First-principles data

According to AM05, K₃NbS₄ in I4̄3m has a theoretical smallest direct gap of 2.196 eV. At the PET-MAD-S 1.6 (machine-learned potential) level, Ta2Zr5 in I4/mmm shows a bulk modulus of 85 GPa.